crystal	space group	functional	result
Bi2MgFeO6	No. 146	r2SCAN+U	closest Fe–O contact distance 1.96 Å; closest Mg–O contact distance 2.06 Å; closest Bi–O contact distance 2.25 Å
Hf4AlC2P	P-6m2	r²SCAN	closest Hf–C contact distance 2.29 Å; closest Hf–P contact distance 2.62 Å; closest Hf–Al contact distance 2.99 Å
K2Y4Cu4Se9	No. 12	r²SCAN	closest Cu–Se contact distance 2.44 Å; closest Y–Se contact distance 2.80 Å; closest K–Se contact distance 3.27 Å
AuSn	No. 139	r²SCAN	minimum Au–Au interatomic distance 2.79 Å; closest Au–Sn contact distance 2.80 Å
Sr2PuO5	No. 15	r2SCAN+U	closest Pu–O contact distance 1.94 Å; closest Sr–O contact distance 2.45 Å
NiRh5Ga4	No. 123	r²SCAN	closest Rh–Ga contact distance 2.54 Å; closest Ni–Rh contact distance 2.57 Å
Ba3Mg2In2	No. 57	r²SCAN	closest Mg–In contact distance 3.00 Å; closest Ba–In contact distance 3.56 Å
Ba8PdGa2	C2/m	r2SCAN+rVV10	closest Ba–Pd contact distance 3.14 Å; closest Ba–Ga contact distance 3.38 Å
SrNp4O12	C2/m	r²SCAN	closest Np–O contact distance 1.89 Å; closest Sr–O contact distance 2.65 Å
BaCuRuF7	No. 9	r²SCAN	closest Cu–F contact distance 1.86 Å; closest Ru–F contact distance 1.94 Å; closest Ba–F contact distance 2.66 Å
AuSn3Te2	I4/mmm	r2SCAN+rVV10	closest Au–Sn contact distance 2.76 Å; closest Sn–Te contact distance 3.06 Å
K3AuPb4	No. 59	r²SCAN	closest Au–Pb contact distance 2.90 Å; closest K–Au contact distance 3.32 Å
BaMgPdAg	R3m	r²SCAN	closest Mg–Pd contact distance 2.73 Å; closest Mg–Ag contact distance 2.78 Å; closest Ba–Pd contact distance 3.29 Å
Sr4IrZn	No. 15	r²SCAN	closest Sr–Ir contact distance 3.09 Å; closest Sr–Zn contact distance 3.37 Å
RbLiSr2I6	No. 146	r2SCAN+rVV10	closest Li–I contact distance 3.04 Å; closest Sr–I contact distance 3.23 Å; closest Rb–I contact distance 3.48 Å
K2TlScF6	R-3	r²SCAN	closest Sc–F contact distance 2.02 Å; closest K–F contact distance 2.62 Å; closest Tl–F contact distance 2.72 Å
Zr5Co4Zn	P4/mmm	r²SCAN	closest Zr–Co contact distance 2.78 Å; closest Zr–Zn contact distance 2.87 Å
YbAl3CmO7	No. 35	r²SCAN	closest Al–O contact distance 1.73 Å; Cm–O nearest-neighbor distance 2.40 Å; closest Yb–O contact distance 2.42 Å
Er2Co7B3	No. 191	r²SCAN	closest Co–B contact distance 2.04 Å; minimum Co–Co interatomic distance 2.41 Å; closest Er–Co contact distance 2.86 Å
C16H16N2O5S	No. 4	r2SCAN+rVV10	closest H–N contact distance 1.01 Å; closest C–H contact distance 1.08 Å; closest C–O contact distance 1.22 Å; minimum C–C interatomic distance 1.38 Å; closest C–N contact distance 1.39 Å; closest O–S contact distance 1.43 Å
AgOF2	No. 5	r2SCAN+rVV10	minimum O–O interatomic distance 1.21 Å; closest Ag–F contact distance 2.09 Å
Rb3TaCl2F6	No. 12	r²SCAN	closest Ta–F contact distance 1.91 Å; closest Rb–F contact distance 2.95 Å; closest Rb–Cl contact distance 3.15 Å
Ba6Sc2Ga4O15	No. 13	r²SCAN	closest Ga–O contact distance 1.80 Å; closest Sc–O contact distance 2.08 Å; closest Ba–O contact distance 2.51 Å
Y2RuSi	P21/m	r²SCAN	closest Ru–Si contact distance 2.43 Å; closest Y–Ru contact distance 2.86 Å